First-principles data

Task: estimate the r²SCAN+rVV10 result for 4H-SiC(000-1) (top C atoms each bonded to one H) after replacing 6.1 H/nm² with Cl (A = 0.98 nm² per surface cell) (remark: on the hexagonally stacked one of this polytype's two terraces).
Answer: number of cleaved back bonds in the supercell 0

Q: What does r²SCAN+rVV10 give for H-passivated Ge(100)-(2×1), one H per dimer atom, with 0.8 O per nm² adsorbed (A = 1.28 nm² per surface cell)?
A: The number of cleaved back bonds in the supercell is 0.

Task: estimate the r²SCAN+rVV10 result for I adsorbed on clean Al(100), coverage 12.6 nm⁻² (A = 1.27 nm² per surface cell) (remark: a lower structure may exist; a rebuilt layer, which a real surface needn't reach).
Answer: number of cleaved back bonds in the supercell 32

Q: What does r²SCAN+rVV10 give for initially bare rutile SnO2(110), after adsorbing 3.1 HF per nm² (1.29 nm² cell) (remark: sensitive to the slab's thickness)?
A: The number of cleaved back bonds in the supercell is 0.

Q: What does r²SCAN+rVV10 give for reconstructed amorphous Si3N4 containing F and NH, after uptake of 5.2 HF per nm² (A = 1.16 nm² per surface cell) (remark: a rebuilt layer, which a real surface needn't reach; one patch of a glass that a learned potential made)?
A: The number of cleaved back bonds in the supercell is 9.

Q: What does r²SCAN+rVV10 give for a rearranged form of bare monoclinic ZrO2(001), after replacing 8.4 O per nm² by 2 F each (1.07 nm² cell) (remark: a rebuilt layer, which a real surface needn't reach)?
A: The number of cleaved back bonds in the supercell is 1.

Q: What does r²SCAN+rVV10 give for diamond(100)-(2×1), with one H on each dimer atom, after replacing 11.9 H per nm² by Cl (A = 1.01 nm² per surface cell)?
A: The number of cleaved back bonds in the supercell is 0.

Q: What does r²SCAN+rVV10 give for hydroxylated α-Al2O3(1-102), with 4.1 terminal OH and 4.1 bridging OH per nm², after adsorbing 1.6 HCl per nm² (A = 1.22 nm² per surface cell) (remark: the starting surface has a lower form)?
A: The number of cleaved back bonds in the supercell is 0.